Calculated properties

compound  space group  lab value  method  remark  result
Mn5O8  No. 12  -  r2SCAN+U  -  calculated least direct gap 1.53 eV
lithium borofluoride  No. 152  -  DFT-PBE  -  calculated least direct gap 8.26 eV
Cs3O5Re  No. 63  -  DFT-HSE06  -  calculated least direct gap 4.12 eV
LuHfTaO6  P2/c  -  DFT-r2SCAN  -  calculated least direct gap 4.53 eV
stannite-type copper manganese tin selenide  -  density 5.42 g/cm³ (tetragonal, X-ray density); Cu2MnSnSe4 (kesterite, I-4): band gap 0.88 eV (direct)  DFT-HSE06  -  calculated least direct gap 0.98 eV; density 5.27 g/cm³
B4H2Li4O9  No. 5  -  DFT-HSE06  -  calculated least direct gap 8.85 eV
OsPTe  No. 14  -  DFT-HSE06  -  calculated least direct gap 2.36 eV
Br6KRb2Y  No. 84  -  DFT-HSE06  -  calculated least direct gap 5.45 eV
OSeSrZn  No. 186  -  r2SCANh  -  calculated least direct gap 3.27 eV; density 5.00 g/cm³; energy above competing phases 10 meV/atom
Cs2HgTe2  No. 139  -  DFT-PBE  -  calculated least direct gap 1.65 eV
BaY2F8  C2/m  -  DFT-HSE06  -  calculated least direct gap 9.58 eV
alpha-anhydrous cadmium sulfate  No. 31  density 4.691 g/cm³ (given as specific gravity)  r2SCANh  -  calculated least direct gap 5.35 eV; density 4.74 g/cm³; energy above competing phases -94 meV/atom
RbLiZnS2  I-4m2  -  DFT-HSE06  -  calculated least direct gap 3.79 eV
ordered Na0.5Li0.5GaS2  No. 82  -  HSEsol  -  calculated least direct gap 4.02 eV; density 2.91 g/cm³; energy above competing phases 21 meV/atom
silver(I) metaphosphate  No. 80  -  DFT-PBE  -  calculated least direct gap 2.92 eV
BaSrSnO4  C2/m  -  DFT-r2SCAN  -  calculated least direct gap 3.70 eV
CoCs2O3  No. 12  -  DFT-HSE06  -  calculated least direct gap 2.93 eV; density 4.60 g/cm³
Pr2Lu4O9  Cm  -  DFT-HSE06  4f levels left out  calculated least direct gap 5.02 eV
calcium fluorotitanate  No. 225  -  DFT-HSE06  -  calculated least direct gap 7.06 eV
F6KTi2  No. 129  -  DFT-r2SCAN  -  calculated least direct gap 0.29 eV
CuLi2Sb  No. 216  -  DFT-HSE06  -  calculated least direct gap 1.85 eV
MgHg2Se3  Imm2  -  DFT-HSE06  -  calculated least direct gap 0.97 eV
CuMnOF2  C2/m  -  r2SCAN+rVV10  -  calculated least direct gap 0.45 eV
AgF3Mn  No. 221  -  r2SCAN+U  -  calculated least direct gap 0.34 eV